## bare Si(001)-2×1 surface, reaction AsH3(g) → AsH2* + H* (dissociative adsorption) at neighbouring atoms of two dimers in one row (bare Si and bare Si), 2.36 nm² cell
r2SCAN+rVV10 results
transition-state interatomic distance of the As–Si bond made in the reaction: 2.38 Å
transition-state interatomic distance of the H–Si bond made in the reaction: 1.98 Å
d(As–H) at the TS (bond cleaved): 1.71 Å
lower bound on ν<sub>imag</sub> at the transition state: 707 cm-1